First-principles data

r²SCAN predicts that trigonal RhPtSb2 (P-3m1) has an E_f of -0.48 eV per atom. r²SCAN gives orthorhombic Sr6In5Al (Cmmm) an E_f of -0.47 eV per atom. r²SCAN gives rhombohedral Na4CrIr3S8 (R-3m) an E_f of -0.94 eV per atom. r²SCAN+U predicts that cubic Tl2ZnCoF6 (Fm-3m) has an E_f of -2.28 eV per atom. r²SCAN+rVV10 gives monoclinic C9H5CrFO3 (P21/c) an E_f of -0.39 eV per atom. r²SCAN gives Y2CuZn (Fm-3m) an E_f of -0.29 eV per atom. r²SCAN+rVV10 predicts that monoclinic Ag3PdBr6Cl2 (C2/m) has an E_f of -0.41 eV per atom. r²SCAN predicts that hexagonal Hf2Co3Si (P63/mmc) has an E_f of -0.52 eV per atom. r²SCAN+rVV10 predicts that monoclinic KNaCuBr3 (P21/m) has an E_f of -1.35 eV per atom. r²SCAN predicts that tetragonal Ni4Rh5 (I4/mmm) has an E_f of 0.04 eV per atom. r²SCAN predicts that tetragonal Hf3Cu4 (I4/mmm) has an E_f of -0.15 eV per atom. r²SCAN+rVV10 predicts that triclinic C8H14ClGaN6S2 (P-1) has an E_f of -0.15 eV per atom.